Task: estimate the MACE-MPA-0 (machine-learned potential) result for a V$_{\mathrm{Ni}}$ (q = 0) center (next to 8 Co and 4 Ni) in Co3 Ni3 Pd1 (space group I4mm, #107) (35-atom cell, from the pure elements).
Answer: E$_{form}$ 1.90 eV

Q: What does MACE-MPA-0 (machine-learned potential) give for a neutral Ba vacancy (6-fold site) in Ba4BiI5 (space group Immm) (30-atom cell, from the pure elements)?
A: The E$_{form}$ is 2.94 eV.

Q: What does r2SCAN+rVV10 give for a Vac$_{\mathrm{Mo}}$ (q = 0) center in Mo2 O10 Ru1 V1 (space group P4, #75) (28-atom cell, from the pure elements)?
A: The E$_{form}$ is 8.69 eV.

Q: What does DFT (PBEsol) give for a neutral F interstitial in TiV2MoO10 (space group P4) (28-atom cell, from the pure elements) (remark: doubtful)?
A: The E$_{form}$ is -0.75 eV.

Q: What does r2SCAN meta-GGA give for a V$_{\mathrm{Fe}}$ (q = 0) center in Fe1 Mo1 Ni1 Rh1 (space group I-4m2, #119) (36-atom cell, from the pure elements)?
A: The E$_{form}$ is 1.63 eV.

Task: estimate the r2SCAN meta-GGA result for a V$_{\mathrm{Hf}}$ (q = 0) center (site 2 of 5) in Al3 Hf12 Mg1 (space group P4/mmm, #123) (32-atom cell, from the pure elements).
Answer: E$_{form}$ 2.07 eV

Task: estimate the SevenNet-0+D3(BJ) (machine-learned potential) result for a V$_{\mathrm{Sc}}$ (q = 0) center (site 1 of 2) in Ga1 In1 N3 Sc1 (space group P3m1, #156) (36-atom cell, from the pure elements).
Answer: E$_{form}$ 8.90 eV

Q: What does DFT (PBEsol) give for a neutral Mg vacancy in MgTiPd (space group P4/nmm) (54-atom cell, from the pure elements) (remark: doubtful)?
A: The E$_{form}$ is 1.57 eV.